We ran revPBE+D3(BJ) on the (11-20) surface of CaAl2Ge2 in P-3m1 (6.3 Å film) and found that its density of states within about 0.2 eV of the Fermi level is 0.264 states/eV per atom.
When Li3InGa in R3m, rhombohedral is calculated with PBE, the density of states within about 0.2 eV of the Fermi level is 0.209 states/eV per atom, the shear modulus (Hill average) is 25.84 GPa, the Young's modulus (Hill average) is 62.06 GPa, the elastic constant C11 is 84.96 GPa, the elastic constant C12 is 13.74 GPa and the elastic constant C13 is 7.69 GPa.
We ran WC on the (10-10) surface of ZrTi2 in P6/mmm (8.1 Å film) and found that its density of states within about 0.2 eV of the Fermi level is 1.710 states/eV per atom.
We ran PBE+D3 on bcc Au and found that its density of states within about 0.2 eV of the Fermi level is 0.279 states/eV per atom and its mean Fermi velocity is 14.18 10⁵ m/s.